Simulation summary

Compound	System	Method	Result
SiOCH3 adsorbed on Si-terminated ZrSi2(021) (axes c < a < b)	-	rev-vdW-DF2	net Bader charge on the adsorbate -0.16 e; work function change on adsorption (one adsorbate per 0.92 nm²) -0.45 eV; highest harmonic wavenumber of the adsorbate 3024 cm-1
PF3-precovered (1.8 nm⁻²), Si-terminated CoSi2(111) with adsorbed SiH4	1.12 nm² cell	rev-vdW-DF2	net Bader charge on the adsorbate 0.00 e; work function change on adsorption -0.08 eV; highest harmonic wavenumber of the adsorbate 2187 cm-1